formula; symmetry; theory; remark; energy difference ΔE with respect to the I-42m arrangement having 75% dissimilar-atom pairs [meV/atom]
monoclinic Pt5Ni3Si4; No. 5; LDA; doubtful: it includes the strain energy of another functional's geometry; 17.50